First-principles data

formula & space group & case & method & remark & principal ¹⁷O hyperfine value (smallest in size) [MHz] & principal ¹⁷O hyperfine value (middle in size) [MHz] & principal ¹⁷O hyperfine value (largest in size) [MHz] & core-polarization part of the isotropic ¹⁷O hyperfine coupling [MHz] \\
\hline
alpha-quartz SiO₂ & P3₂21, no. 154 & complex formed by nitrogen replacing oxygen and gallium replacing silicon (N_O–Ga_Si), charge -1, spin 1/2, about C1 symmetry, nucleus: O with 2 Si at 1.60 to 1.63 Å, 2.81 Å from the atom with the most spin & HSE & - & -0.91 & 2.33 & 2.82 & 0.78 \\
baddeleyite-type HfO₂ & - & boron in an interstitial position (Bᵢ), charge -2, spin 1/2, about C1 symmetry, nucleus: O with 3 Hf at 2.02 to 2.13 Å, 2.68 Å from the atom with the most spin & HSE & this charge is never the stable one & -8.60 & -8.66 & -22.3 & 3.56 \\